First-principles data

| crystal | symmetry | case | method | result |
|---|---|---|---|---|
| MoZr$_{3}$Si$_{4}$O$_{16}$ | No. 25 | - | HSE | computed E$_{g}$ (with SOC) 2.40 eV |
| Ba$_{3}$Ti$_{2}$O$_{8}$ | No. 8 | (100) slab | r2SCAN+U+rVV10 | surface energy σ 0.71 J/m2 |